Q: What does GGA-PBEsol give for triclinic FrCsBr₂Cl₂ (space group P1̄, No. 2)?
A: The average nearest-neighbor distance around Cs (CN = 5) is 3.448 Å.